DFT results

CoGeZr (Pnma, no. 62), +2% [010] uniaxial strain, lateral dimensions fixed / PET-OMAD-S (machine-learned potential) / energy relative to the unstrained cell: 4.136 meV/atom / uniaxial stress, positive in tension: 4.350 GPa
S7Sn3TeTi (P3m1, no. 156), +2.4% strain applied along the [11-20] axis / rev-vdW-DF2 / energy relative to the unstrained cell: 3.246 meV/atom / uniaxial stress, positive in tension: 1.888 GPa
Br2ClTi (Amm2, no. 38), under biaxial strain of -1% in the (100) plane / r2SCAN+D3(BJ) / energy relative to the unstrained cell: 0.923 meV/atom / mean in-plane stress, positive in tension: -0.342 GPa
BiSTe (C2/m, no. 12), under biaxial strain of +1% in the (001) plane / DFT-PBEsol / energy relative to the unstrained cell: 1.080 meV/atom / mean in-plane stress, positive in tension: 0.587 GPa
AgNi4Se8 (F-43m, no. 216), +2.4% [111] uniaxial strain, lateral dimensions fixed / PET-OMAD-S (machine-learned potential) / energy relative to the unstrained cell: 3.245 meV/atom / uniaxial stress, positive in tension: 2.169 GPa
CrNa2O4 (R-3, no. 148), under biaxial strain of -0.5% in the (0001) plane / DFT (LDA) / energy relative to the unstrained cell: 0.204 meV/atom / mean in-plane stress, positive in tension: -0.453 GPa
Sr4Li3AgTe4F4 (I-42m), -3% uniaxial strain along [110], other dimensions held / DFT-r2SCAN / energy relative to the unstrained cell: 6.369 meV/atom / uniaxial stress, positive in tension: -2.920 GPa
Al8Cu (I4/mmm, no. 139), under biaxial strain of +2% in the (001) plane / r2SCAN+rVV10 (remark: doubtful) / energy relative to the unstrained cell: 7.872 meV/atom
ordered InAs0.875Sb0.125 (P-4m2, no. 115), under biaxial strain of +2.4% in the (001) plane / r2SCAN+D3(BJ)-ATM / energy relative to the unstrained cell: 6.968 meV/atom / mean in-plane stress, positive in tension: 1.611 GPa
RuAl2 (Fddd), +1% biaxial strain in the (001) plane / DFT-PBEsol / energy relative to the unstrained cell: 3.062 meV/atom / mean in-plane stress, positive in tension: 3.497 GPa
Y2MnZrS6 (R3), -1.6% biaxial strain in the (10-10) plane / PET-OMat-S (machine-learned potential) / energy relative to the unstrained cell: 3.014 meV/atom / mean in-plane stress, positive in tension: -1.314 GPa
Ag3Al2Sr (P6/mmm, no. 191), +3% strain applied along the [0001] axis / DFT-PBEsol (remark: doubtful) / energy relative to the unstrained cell: 6.019 meV/atom
ordered Sn0.25Ge0.75Se0.75Te0.25 (Amm2, no. 38), under biaxial strain of +2% in the (100) plane / DFT-PBEsol / energy relative to the unstrained cell: 5.459 meV/atom / mean in-plane stress, positive in tension: 1.833 GPa
O4TiV (I41md, no. 109), +2% strain applied along the [100] axis / MACE-MPA-0 (machine-learned potential) / energy relative to the unstrained cell: 2.746 meV/atom / uniaxial stress, positive in tension: 4.225 GPa
hexagonal NiO3Sr (P63/mmc, no. 194), under biaxial strain of +2.4% in the (11-20) plane / DFT-PBEsol / energy relative to the unstrained cell: 9.407 meV/atom / mean in-plane stress, positive in tension: 5.159 GPa
L12 Pd3Ti (Pm-3m, no. 221), under biaxial strain of -2% in the (111) plane / MACE-MPA-0 (machine-learned potential) / energy relative to the unstrained cell: 15.87 meV/atom / mean in-plane stress, positive in tension: -8.848 GPa